Simulation summary

With harmonic transition-state theory on r²SCAN+rVV10//rev-vdW-DF2, we obtain for the reaction Cu(P(CH3)3)(acac)* → Cu(CH3C(O)CHC(CH2)O)(P(CH3)3)* + H* on Al-terminated θ-CuAl2(001) precovered with 16.4 H per nm² (1.83 nm² cell, acac: acetylacetonate) (remark: the same calculation in rev-vdW-DF2 missed its lab check on clean surfaces' barriers; the surface itself rearranges; the layer rearranges into a higher form than its reference, and a lower one may exist; may include a further rebuilding of the surface; a lower path, on which other bonds change too, may exist; may be too fast, as any rise to the separated fragments isn't counted) a log10 of the probability of reaction per impinging gas molecule at 300 °C, provided the layer does not block it of -0.9.

With r2SCAN, we obtain for the hafnium–fluorine complex (Hf_{Si}–F_{O}) in quartz (SiO₂) in P3₂21, trigonal (spin magnetic moments of 1 and 0 μB in charge states 0 and -1, respectively, metastable in charge state 0) (remark: one charge is never the lowest (negative U); it has rearranged away from the named sites) a generalized coordinate change ΔQ, charge states 0/-1 of 8.37 amu^½ Å and a largest single-atom relaxation between charge states 0 and -1 of 1.17 Å.

Calculations on H interstitial near the Si(001) interface with SiO₂ (host a-SiO₂, depth from interface 1: 0.4 Å, bonded neighbors: 1 O at q = +1, 1 Si at q = -1) with r2SCAN (remark: one site in one model; the same calculation in HSE06 missed its lab check) yield an ε(+1/-1) − E_VBM, Si of 0.51 eV.

Calculations on the reaction SiH2Cl* → SiH2* + Cl* (decomposition of an adsorbed fragment; the group's Cl moves to a surface Ge atom that is three or more bonds from its site, and its Si atom bonds to a surface Ge atom that is two bonds from its site) at the two atoms of one dimer (Ge-SiH2Cl and Ge-Cl) on otherwise clean Ge (001)-2×1 surface with −3.0% in-plane lattice strain (2.41 nm² surface cell) with r²SCAN+rVV10 (remark: a state with two lone dangling bonds may have a lower, spin-polarized form; other bonds change too; the reference surface relaxed to a lower form) yield a zero-point vibrational energy (ZPVE) correction to the reaction energy of -0.01 eV.

With r²SCAN on HSE06 geometries, we obtain for Fe on Ga's site next to Sn on Ga's site in wurtzite GaN in P63mc (charge +1, spin 5/2, about Cs symmetry, nucleus: Ga with 4 N at 1.94 to 1.95 Å, 3.19 Å from the atom with the most spin, mean of 2 alike) an e²qQ/h for ⁶⁹Ga of -2.70 MHz and an atomic spin population (Voronoi partitioning) of 0.011 electrons.

Calculations on transgranular (lattice) diffusion of Bi in fcc Ir with r2SCAN (remark: this method missed its lab check) yield a total activation energy for diffusion of 3.49 eV.

Calculations on an In atom (bonded to 5 O; 3.86 Å from the defect) at interstitial H (charge +1; as a hydroxyl; nearest metals Zn at 2.4 Å, Zn at 2.4 Å, Zn at 2.6 Å, Ga at 2.8 Å and Zn at 2.8 Å) in amorphous phase of In-Ga-Zn-O with 1:3:6 cation stoichiometry with r2SCAN (remark: such values missed their lab check, which had only other elements; a learned potential made the glass; includes a lasting rearrangement of the glass) yield a nuclear quadrupole interaction constant C_Q(¹¹⁵In) of 317 MHz and an asymmetry parameter η of the electric field gradient tensor of 0.35.

With optB88-vdW//rev-vdW-DF2, we obtain for the formation of SiH₃SiH₂* and HBr* from Si₂H₆* and Br* on the silicon-terminated HfSi(210) surface (indexed with b < c < a) (remark: not checked against measurements; an adsorbate has partly split) an energy of reaction with all species adsorbed separately of 1.36 eV.

Calculations on the sulfur–nitrogen complex (S_{C}–N_{C}) in diamond (C) (lowest-energy configuration for each charge state) with r2SCAN yield a (2+/1+) thermodynamic transition level above the valence band edge of 0.21 eV, a pressure coefficient of ε(+2/+1) − EV of 3 meV/GPa and a pressure coefficient of the (+2/+1) transition level relative to the conduction band, as depth below the CBM of 2 meV/GPa.

Calculations on the Pt(NH₂)₃F₃ + NH₃ → Pt(NH₂)₄F₂ + HF protolysis transition state in the gas phase (singlet reaction channel) with ωB97X-D3(BJ) yield a r(Pt–F) for the bond being broken of 2.39 Å, a Mayer bond order (MBO) of the Pt–F bond being broken of 0.32, a r(H–N) for the bond being broken of 1.06 Å, a Mayer bond order (MBO) of the H–N bond being broken of 0.83, a bond-forming Pt···N distance of 2.04 Å and a Pt–N Mayer bond order (forming bond) of 0.73.

With HSE06 on r²SCAN geometries, we obtain for a hydroxyl's O at an O vacancy holding two H (charge +2) in amorphous oxide of In and Ga in the atomic ratio 2:1 (remark: such values missed their lab check; a learned potential made the glass; some sites include a lasting rearrangement of the glass) a mean magnitude of the ¹⁷O quadrupolar coupling constant C_Q over 8 sites of 5.54 MHz, a minimum absolute nuclear quadrupole coupling constant C_Q of oxygen-17 among 8 sites of 3.27 MHz, a maximum magnitude of the ¹⁷O quadrupolar coupling constant C_Q over 8 sites of 6.47 MHz and a SD (1σ) of abs(C_Q) for ¹⁷O over 8 sites of 1.02 MHz.

Calculations on the band of the antisymmetric Si-C stretch of CH3 bonded to Ru and Si (one mode per cell) at the reacting site before the step SiMe3* → SiMe2* + Me* (earlier: SiMe3(NMe2) dissociates at its bond to NMe2) on uncovered (0001) face of ruthenium (cell area 1.0 nm²) with PBEsol (remark: such values missed their lab check in r2SCAN+rVV10) yield a harmonic vibrational frequency of 601 cm⁻¹.

Calculations on the reaction SiH₂I₂* → SiH₂I* + I* on Si-terminated NbSi₂(10-12) precovered with 3.9 N(CH₃)₂ per nm² (surface cell area 1.53 nm²) with r²SCAN+rVV10//rev-vdW-DF2 (remark: the same calculation in rev-vdW-DF2 missed its lab check on clean surfaces' barriers; the layer rearranges into a higher form than its reference, and a lower one may exist; any barrier to entering the layer is left out; only an estimate, as no saddle converged) yield a transition-state energy referenced to the vapour-phase reactant of 0.31 eV.

Calculations on the SiF₃-Ge(SiH₃)₃ cluster model of SiGe at the second transition state of Si–Ge cleavage by F⁻(aq) (3 further explicit waters, etchant at 1 mol/L, associative path; at this point: Si-O forms) with B3LYP-D4/C-PCM yield an interatomic distance r(Si-Ge) for the bond to the departing group of 2.415 Å, an imaginary frequency (absolute value) of 57 cm⁻¹, a d(Si–O) of the forming bond of 2.748 Å and an angle θ between the incipient bond and the bond to the leaving group (LG) of 80 °.

With optB86b-vdW, we obtain for 6L-WSe₂, AbA CaC AbA CaC AbA BcB stacked (stacking listed bottom to top, anions in uppercase) (remark: not checked against measurements) a vacuum-aligned VBM (upper-side vacuum) of -5.109 eV and a CB edge position vs. top vacuum level of -4.048 eV.

Calculations on a suspended (001)-oriented film, 0.59 nm in thickness, of tetragonal TaAs in I4₁md, tetragonal (asymmetric slab of 4 atomic layers, ordered N adlayer (8.4 atoms/nm²) on the Ta-terminated top surface, 300 K, transport along the lower-conductivity in-plane <100> direction) with r2SCAN (remark: not checked against measurements) yield a ballistic conductance divided by width (Gb/W) of 4.44 G₀/nm, a ballistic conductance per unit cross-sectional area of 0.587 ×10¹⁵ S/m², a bulk-normalized ballistic conductance per area of 14.4 and a conductivity ratio σ/σ_bulk assuming equal, constant relaxation times of 7.62.

Calculations on the reaction SiH2Cl2(g) → SiHCl2* + H* (dissociative adsorption; SiHCl2 goes to the Sn atom and H to the Ge atom) at the two atoms of one dimer (bare Ge and bare Sn) on otherwise H-covered Ge(001)-2×1 (2.56 nm² cell) with transition-state theory on RPBE//r²SCAN+rVV10 (remark: r2SCAN+rVV10 missed its lab check on barriers; one fragment hasn't reached its own site; the saddle may be that of another motion; this method's largest rise lies between other states) yield a log10(rate/s⁻¹) per free site from the gas at 1 Torr, 300 °C of -5.5, a log10(rate/s⁻¹) per free site from the gas at 1 Torr, 400 °C of -4.4 and a log10(rate/s⁻¹) per free site from the gas at 1 Torr, 500 °C of -3.6.

With r²SCAN+rVV10, we obtain for a shorted capacitor of polar (Pca21) ZrO2 (001) between Ti-ended TiB2(0001) electrodes (8 cation planes thick, AlB2-type TiB2 strained to fit the film, abrupt single-domain model, polarization counted from cubic fluorite) (remark: the same calculation in HSE06 missed its lab check; the film became distorted at an interface) an n-type Schottky barrier with polarisation pointing away from the interface of 0.77 eV, an electron barrier height for polarization directed toward the interface of 0.40 eV, a hole Schottky barrier height with polarization pointing away from the interface of 3.64 eV and a Schottky barrier for holes ΦBp (P toward the contact) of 4.01 eV.

Calculations on the gas-phase ion-pair formation e⁻ + BMe2(hfac) → BMe2⁺ + hfac⁻ + e⁻ (hfac: hexafluoroacetylacetonato) with PBE0-D3(BJ)//ωB97X-D3(BJ) (remark: not checked against measurements) yield a thermochemical reaction threshold ΔE(0 K) of 7.60 eV.

Calculations on the aqueous conversion of [Cr(SO4)2(H2O)4]⁻ (octahedral, quartet, ligand bound by 2 sulfuryl O) to [Cr(SO4)2(H2O)3]⁻ (octahedral, quartet, ligand bound by 3 sulfuryl O) (balanced by liquid water; ligand, in any protonation state: sulfate) with PBE0-D3(BJ)/SMD//B3LYP-D4 with no outer waters (remark: not checked against measurements) yield a Gibbs energy change under standard-state conditions at 25 °C of 11.0 kJ/mol.

Calculations on the reaction Ga(C2H5)3(g) + H* → Ga(C2H5)2* + C2H6(g) (exchange with a surface group; the molecule's C atom bonds to the surface group's H atom, and the rest of the molecule stays on the surface) at a surface N atom on H-covered InN(000-1) (H on three top atoms in four, 1.30 nm² cell) with transition-state theory on ωB97M-V//r²SCAN+rVV10 (remark: not checked against measurements) yield a log10 k (s⁻¹) for barrier crossing from the adsorbed state, 400 °C of 1.4, a log10 k (s⁻¹) for barrier crossing from the adsorbed state, 550 °C of 3.6 and a log10 k (s⁻¹) for barrier crossing from the adsorbed state, 700 °C of 5.1.

Calculations on a silicon self-interstitial in 4H-SiC (4H polytype, charge +1, spin 1/2, about C1 symmetry, nucleus: C with 4 Si at 1.87 to 1.90 Å, 6.64 Å from the atom with the most spin) with r²SCAN on HSE06 geometries (remark: this charge is never the stable one; probably depends on the cell's size; sensitive to the k-mesh) yield an atomic spin population (Voronoi partitioning) of 0.013 electrons.

With harmonic transition-state theory on RPBE//rev-vdW-DF2, we obtain for the bond-breaking step CH₂CCH* → CH₂C* + CH* on the Mo/Si-terminated (110) slab of tetragonal MoSi₂ a log10 of the forward rate constant in s⁻¹ at 200 °C of 2.0, a log10 of the forward rate constant in s⁻¹ at 300 °C of 4.2, a log10 of the forward rate constant in s⁻¹ at 400 °C of 5.8 and a log10(k_rev/s⁻¹) at 300 °C, per site at unit coverages of -3.6.

Calculations on TiO₂ in the rutile structure with Ti partially replaced by Gd and Ta (1 and 1, respectively, in 16 formula units) (lowest-energy configuration found, relaxed to zero stress, space group Cm, parent rutile axes with a ≤ b) with LDA (remark: the same calculation in r2SCAN+rVV10 missed its lab check; the rutile cell can't hold a distortion that may lower it; functionals disagree on how polar it is; the cell is polar, so this may be a frozen ferroelectric's response; undoped rutile TiO2 comes out much too soft) yield a soft-mode frequency along the a axis of 35 cm⁻¹, a frequency of the b-polarised soft phonon of 35 cm⁻¹, a polar soft-mode frequency ωSM along c of 40 cm⁻¹, a fractional soft-mode contribution to ε_ion along a of 0.34, a fractional soft-mode contribution to ε_ion along b of 0.34 and a c-axis soft-mode contribution normalized to the c-axis ionic dielectric constant of 0.86.